{"compound": "HfTiGe", "space_group": "I4/mmm", "system": "(001) surface, 22.1 Å film", "method": "LDA", "density of states within about 0.2 eV of the Fermi level [states/eV per atom]": 0.957}
{"compound": "orthorhombic BiGa3Pt4Sr2", "space_group": "C222, no. 21", "system": "Zn(Ga) defect (4-fold site), 1 in 9", "method": "BLYP", "remark": "doubtful: it includes the strain energy of another functional's geometry", "substitution energy [eV]": -0.1}
{"compound": "monoclinic Ca2Fe2Ge2N", "space_group": "C2/m, no. 12", "method": "PBEsol", "energy of formation [eV per atom]": -0.7}
{"compound": "GaPt2Y", "system": "film, in (10-10) orientation,, about 11 Å thick (on the ordered crystal's own axes), with Au for the outermost Pt", "method": "v2-sregTM", "work function [eV]": 3.7}